Computed values

crystal, space group, theory, mean atomic volume [Å3/atom]
Ag3As2O6, No. 193, r2SCAN meta-GGA, 12.6